{"compound": "Be", "space_group": "P6/mmm", "method": "r²SCAN", "magnetization M [μB per atom]": 0.0}
{"compound": "LiB₂C₂", "space_group": "Pmm2", "method": "r²SCAN", "magnetization M [μB per atom]": 0.0}